Calculated properties

r2SCAN+rVV10 run on substrate-free film of 6 cation layers cut parallel to (10-10) from a wurtzite-type GaN crystal (P63mc), 2×1 cell, bare, doped with 1 Al for Ga per 33 Å² cell, dopants in the second cation layer (remark: not checked against measurements) finished: layer-resolved mean bond-vector change on doping, cation layer 1 from the dopant side = 0.02 angstrom, layer-resolved mean bond-vector change on doping, cation layer 2 from the dopant side = 0.04 angstrom, layer-resolved mean bond-vector change on doping, cation layer 3 from the dopant side = 0.02 angstrom, layer-resolved mean bond-vector change on doping, cation layer 4 from the dopant side = 0.00 angstrom, layer-resolved mean bond-vector change on doping, cation layer 5 from the dopant side = 0.00 angstrom, layer-resolved mean bond-vector change on doping, cation layer 6 from the dopant side = 0.00 angstrom
HSE06-D3(BJ)//r2SCAN+rVV10 run on fluorinated bixbyite Y2O3(111), with 9.3 F per nm², etch step *YF2 + *O + HF(g) + HF(g) → *YF2-F + *O-H + HF(g) (HF splitting its H-F bond over YF2 and O, with a second HF as the proton's relay), at a site with one Y that starts bonded to O at 2.20, O at 2.22, O at 2.28, O at 2.33, F at 2.29 and F at 2.38 Å, 1.94 nm² cell (remark: not checked against measurements; the surface has many forms, and lower ones may exist) finished: coadsorption energy E_coads of both reactant molecules (negative = bound) = -1.22 eV, energy of the separated products relative to the separated reactants = -1.53 eV, energy of the adsorbed products relative to the separated reactants = -2.31 eV, energy required to desorb the volatile reaction product = 0.78 eV
DFT-r2SCAN run on α-quartz SiO2 in P3_221, S_O–F_i complex, in its lowest form at each charge (remark: not checked against measurements) finished: Ω_rel for q = +1 with E_F at the valence-band maximum = 25.3 Å³, relaxation volume ΔV_rel of the +1 charge state, Fermi energy at the conduction band edge = 40.2 Å³, rate of change of the formation energy with equibiaxial tensile strain in (001), charge +1, Fermi level at the top of the valence band = -97 meV/%, lowest slope of formation energy vs. tensile strain among defect orientations, uniaxial stress along [100], charge +1, Fermi level at the valence band maximum = -53 meV/%, max. dE_f/dε over orientations (uniaxial stress ∥ [100], tensile ε > 0, q = +1, E_F = E_VBM) = -18 meV/%
r2SCAN + T-matrix and Boltzmann transport run on 4H-SiC in P63mc, Ta on C's site, 4H polytype, quasi-cubic (k) C site, charge +2, 1 unpaired electron, Ta relaxed off the site, no free-carrier scattering, 1e20 defects/cm³, averaged over directions (remark: this method missed its lab check on dopants that give free carriers; the defect's scattering is probably a little low; leaves out scattering by the defect's spin or reorientation) finished: LTC at 300 K with the defect modelled solely by changes in interatomic force constants = 182 W/mK